Simulation summary

Calculations on an O atom (bonded to 2 Ga and 1 Zn at 1.82 to 1.97 Å) in amorphous In-Ga-Zn-O (In:Ga:Zn = 1:4:1) (sample 2, generated by quenching, no defect introduced) with LAK on r2SCAN geometries (remark: such values missed their lab check; a learned potential made the glass) yield an oxygen-17 quadrupolar coupling C_Q of 4.61 MHz.
With HSE06-D3(BJ)//r2SCAN+rVV10, we obtain for the reaction Hf(OCH3)2* + F* + CH3OH(g) → Hf(OCH3)3* + HF(g) at a top Hf atom (originally bonded to 5 F and 1 O) on amorphous HfO2 with 6.7 F/nm² (1.19 nm² surface cell) (remark: not checked against measurements; one patch of a glass that a learned potential made; the surface is metastable, as it has a lower form) a reaction energy of the ligand's uptake of 0.25 eV.
With r2SCAN on r2SCAN+rVV10 geometries, we obtain for a surface Ru atom (bonded to 6 Al and 4 Ru, and to 2 C of the adsorbate; 0.2 Å above the adsorbate-free surface's top heavy atom) beside intact adsorbed thiophene on bare RuAl(110) (coverage 1.00 per nm²) (remark: at best metastable, as a reacted form is lower) a ground-state QTAIM charge of Ru of -1.30 e and a q_Bader(Ru) with the core hole (hole charge included) of -1.24 e.
With PBE0-D3(BJ)/SMD//B3LYP-D4, we obtain for the aqueous cleavage of the Zr-N bond of Zr(OH)3-NHZr(OH)3 (a cluster model of the oxidised surface of a nitride of Zr) by water (3 further explicit waters, in pure water, hydrolysis) (remark: this method missed its lab check; no saddle was found, so a constrained structure stands in for it; includes the metal's uptake of water; the metal may hold too few waters; forms with a further bridge, which can be much lower, were left out) a relative Gibbs free energy of the Zr–N cleavage TS at 25 °C (separated reactants = 0) of -75.4 kJ/mol.
Calculations on the surface reaction CH2CHCCH_ads → CHCHCCH_ads + H_ads on CoSi2(110), Co/Si termination with harmonic transition-state theory on rev-vdW-DF2 (remark: this method missed its lab check on barriers) yield a log10 of the rate constant of the forward reaction in s⁻¹ at 200 °C of 6.8, a log10 of the rate constant of the forward reaction in s⁻¹ at 300 °C of 7.8, a log10 of the rate constant of the forward reaction in s⁻¹ at 400 °C of 8.6, a base-10 logarithm of the per-site reverse rate constant in s⁻¹ at 300 °C and unit coverages of 6.4 and a log10 γ at 300 °C, γ = reaction probability per gas-surface collision of 0.0.
With ωB97M-V//ωB97X-D3(BJ), we obtain for the gas-phase dissociative ionization e⁻ + Ir(dmae)2 → Ir(dmae) + dmae⁺ (rearranged) + 2 e⁻ (dmae: 2-dimethylaminoethoxo) (remark: not checked against measurements) a thermodynamic energy threshold E_thr at 0 K of 10.66 eV.
With PBEsol, we obtain for Y2Ni12As7 [P-6] (r2SCAN structure) a mean Fermi velocity vF of 2.03 ×10⁵ m/s.
Calculations on MoCl5 adsorbed on a full inhibitor layer of butylphosphonic acid (bound by BuPO3H2 + OH* → PC4H10O3* + H2O; 1.4 per nm²) on amorphous WO3 with 4.1 OH/nm² (model of the native oxide on W) (A = 1.46 nm², P = 10 Pa) with transition-state theory on HSE06-D3(BJ)//r2SCAN+rVV10 (remark: not checked against measurements; one patch of a glass that a learned potential made; with estimated vibrations) yield a log10 θeq of the intact molecule at 400 °C, neglecting reactions of -4.6.
With r2SCAN+rVV10, we obtain for the etch step (*Si)2(*SiCl)Si• + CHF3(g) → (*Si)2(*SiCl)SiF + CHF2(g) (the dangling bond taking F from CHF3) on Si(100)-(2×1), with one Cl on each dimer atom (1.18 nm² cell) a product Si-F bond length (new bond) of 1.60 Å.
With CCSD(T)//ωB97X-D3(BJ), we obtain for gas-phase negative ion formation via e⁻ + CoCl2(C2H4) → CoCl(C2H4)⁻ + Cl (remark: not checked against measurements) a thermodynamic energy threshold E_thr at 0 K of 1.87 eV.
Calculations on the vacancy–B complex (V(Si)–B(Ge)) in zinc-blende GeSi (ordered alloy, lowest-energy configuration for each charge state) with DD-r2SCAN (remark: not checked against measurements) yield a V_rel (q = 0) of -22.1 Å³, a lowest (most negative or least positive) strain derivative of the formation energy among defect orientations, (001) biaxial tension, q = 0 of 125 meV/%, a largest (most positive or least negative) strain derivative of the formation energy among defect orientations, (001) biaxial tension, q = 0 of 215 meV/%, a lowest slope of formation energy vs. tensile strain among defect orientations, uniaxial stress along [110], charge 0 of 22 meV/% and a strain sensitivity of the defect formation energy under [110] uniaxial tensile stress, signed maximum over orientations (q = 0) of 185 meV/%.
With LAK on r2SCAN geometries, we obtain for 4H-SiC:In (P63mc, [In] = 1.3×10²¹ cm⁻³, 2.78% of C sites) (periodic supercell, dopant charge state q = 0, h site next to 4 Si, undoped r2SCAN cell parameters, site point group 3m, SOC not included) (remark: not checked against measurements; another form is close in energy, and other methods may prefer it; one dopant per cell can't show mixed charge states) a host-band free-carrier count per dopant of 0.00.
With scalar-relativistic PBE0, we obtain for a free pair of neutral yttrium and iodine atoms (lowest-energy electronic solution found, vs. two non-interacting atoms) (remark: not checked against measurements) an interaction energy at a separation of 0.8 Å of 616.4 eV, an interaction energy at a separation of 0.9 Å of 391.8 eV, an interaction energy at a separation of 1 Å of 260.8 eV, an interaction energy at a separation of 1.1 Å of 178.8 eV, an interaction energy at a separation of 1.2 Å of 124.0 eV and an interaction energy at a separation of 1.3 Å of 86.39 eV.
Calculations on Cu replacing Hf in HfO4Zr [Pc] (polar orthorhombic phase, Hf and Zr in alternate (001) planes, charge -2, spin 1/2, about C1 symmetry, nucleus: Cu with 5 O at 1.99 to 2.21 Å, part of the defect and with the most spin) with PBEsol on HSE06 geometries (remark: transition-metal guests' couplings missed their lab check; the orbital term is left out, and may be large) yield a ⁶³Cu anisotropic hyperfine constant b (A∥ = a + 2b) of -230 MHz.
With r2SCAN+rVV10, we obtain for AlMe2Cl adsorbed on Ru(0001), with a full layer of H in fcc hollows (undissociated, 0.99 molecules/nm²) (remark: not checked against measurements; counts from the monomer, though the vapour can be largely dimers) a binding energy to the surface (negative if bound) of -0.60 eV.
With HSE06, we obtain for B replacing Se in γ-InSe (site 3a, first shell 3 × In at 2.65 Å on average, μi = μi(elemental)) (remark: not checked against measurements) a formation energy with the Fermi level at midgap of 4.31 eV, a lowest-formation-energy charge state at midgap of -1 e, an E_f(q = 0, EF = E_VBM) of 4.54 eV and an E_f(q = -1, EF = E_VBM) of 4.89 eV.